Simulation summary

Within r²SCAN+rVV10, RbCl·H$_{2}$O (No. 25) is found to have a formation energy of -1.52 eV per atom.